face-centered cubic Sr; r2SCAN meta-GGA; heat of formation: 0.0 eV per atom
AlHo2S (space group Cmcm, orthorhombic); r2SCAN+rVV10; heat of formation: -1.4 eV per atom
LiBC (space group P63/mmc, hexagonal); r2SCAN meta-GGA; lattice contribution to the thermal conductivity at room temperature, maximized over direction (Boltzmann equation, r2SCAN functional): 129.39 W m-1 K-1
orthorhombic MnBiO3; r2SCAN meta-GGA; V/N: 12 Å^3/atom
CrAgO4 (space group P-1, triclinic); r2SCAN+U (remark: without scattering by spins); κL along a at room temperature (BTE, r2SCAN+U): 2.06 W m-1 K-1; b-axis κL at room temperature from the phonon BTE with r2SCAN+U: 2.00 W m-1 K-1; r²SCAN+U Boltzmann transport lattice thermal conductivity κ_lat along [001] at room temperature: 1.93 W m-1 K-1; lattice thermal conductivity along the most conductive direction at room temperature (BTE, r2SCAN+U): 3.61 W m-1 K-1; average lattice thermal conductivity of the isotopically pure crystal at room temperature (BTE, r2SCAN+U): 2.41 W m-1 K-1
GaCu4Ho2Si3 (space group P4mm, tetragonal); phonons alone in PBEsol, at 300 K; electron mean free path at room temperature: 14.9 nm
AlCdLi2 (space group Pmma, orthorhombic); r2SCAN meta-GGA; bulk elastic modulus: 44 GPa
CrMn2SbO6 (space group P21/c, monoclinic), (1 0 1) surface; r2SCAN+U; IP: 5.5 eV
PbNaF3 (space group Pnma, orthorhombic); HSE06 hybrid DFT; theoretical energy gap: 5.8 eV
stannite Cu2ZnSiTe4 (space group I-42m); AMSET without the carriers' screening of phonons (r2SCAN's bands fitted to HSE06's, with spin-orbit coupling); AMSET-predicted Seebeck coefficient α at 600 K for 10¹⁹ cm⁻³ electron doping: -279 uV/K; electron POP scattering rate at 600 K (undoped crystal): 24.4 per ps; relative contribution of polar optical phonons to electron scattering in the pure crystal at 600 K: 80 %
In7AlP8 (space group F-43m); an independent-particle absorption spectrum (r2SCAN+rVV10, shifted to HSE06's gap); theoretical optical absorption edge minus bandgap: 0.03 eV
La2C2Te (space group C2/c); HSE06 hybrid DFT; theoretical energy gap: 0.0 eV
BiSrO3 (space group R3, rhombohedral), temperature: 900, doping: 19; a constant relaxation time in r2SCAN with spin-orbit coupling; thermopower at n = 10¹⁹ cm⁻³ and T = 900 K within the constant scattering time approximation: -598 uV/K; CRTA Seebeck coefficient α at nh = 10¹⁹ cm⁻³ and T = 900 K: 658 uV/K
fresnoite-type V3K2O8; derived from displacements and Berry phases for the dielectric response (r2SCAN); average polar-mode frequency ⟨ω⟩: 66 cm^-1
Ba2ZnSe3 (space group Pnma); strained cells' levels (r2SCAN, without spin-orbit coupling); electron deformation potential: 2.7 eV
In2Ca3O6 (space group Pmc21, orthorhombic); HSE06, on the structure from r2SCANh, of the electrons alone, at long wavelengths; HSE06 refractive index: 1.922; HSE06 birefringence: 0.050